DFT results

Calculations on a Ga atom (neighbours O at 1.83, 1.92 and 1.92 Å; H at 1.53 Å; nearest metal Ga at 2.73 Å; 1.53 Å from the defect) at interstitial H (charge -1; as H on metal; nearest metals Ga at 1.5 Å, Ga at 2.5 Å, Zn at 2.8 Å, Ga at 3.3 Å and Ga at 3.4 Å) in underdense amorphous InGaZnO4 of density 5.53 g/cm³ with r²SCAN (remark: not checked against measurements; a learned potential made the glass; usually not the lowest form at this charge; includes a lasting rearrangement of the glass; without the cell's charged background, about 0.2 eV higher per unit of positive charge; with the core hole its sign may differ) yield an initial-state Ga 1s binding-energy shift (relative to its element's mean in the defect-free film) of -0.10 eV and an initial-state Ga 1s binding-energy shift (relative to the same atom without the defect) of -0.47 eV.